With DFT (LDA), we obtain for antifluorite K2O [Fm-3m] (remark: without LO-TO splitting) a highest phonon wavenumber at q = 0 (without LO–TO splitting) of 236 cm-1. With SevenNet-l3i5 (machine-learned potential), we obtain for monoclinic ScGaO<sub>3</sub> [C2/m, monoclinic] (remark: without LO-TO splitting) a highest phonon wavenumber at q = 0 (without LO–TO splitting) of 683 cm-1. With LDA (VWN), we obtain for monoclinic LaYCo<sub>4</sub>P<sub>4</sub> [C2/m, monoclinic] (ferromagnetic) a magnetic moment per atom of 0.26 μ_B/atom. With vdW-DF-cx, we obtain for C14 TaCr<sub>2</sub> a computed E<sub>g</sub> of 0.00 eV. With DFT-PBE, we obtain for a 2D form of TiVS<sub>4</sub> a magnetic moment per atom of 0.16 μ_B/atom. With PET-OMat-S (machine-learned potential), we obtain for GeSiO4 [C2] (+1.5% biaxial strain in the (001) plane) an energy difference ΔE with respect to the unstrained lattice of 1.580 meV/atom and an average in-plane stress (tensile positive) of 0.979 GPa. With PBE+U, we obtain for monoclinic Rb<sub>3</sub>FeTi<sub>7</sub>O<sub>17</sub> [Cm, monoclinic] a V/N of 13.5 Å^3/atom. Calculations on a sheet of ZnAl2S4 with WC yield a computed E<sub>g</sub> of 0.00 eV.